First-principles data

In3NbO6 [P312] by r²SCAN => heat of formation -2.02 eV/atom